r2SCAN with HSE06 band edges predicts that Zr_i in perovskite calcium zirconium sulfide (space group #62) (remark: further charges may be stable) has a transition level (4+/3+) above Ev of 1.45 eV, a transition level (4+/3+) below Ec of 0.58 eV, a double donor level (2+/1+) above Ev of 1.89 eV and a double donor level (2+/1+) below Ec of 0.14 eV.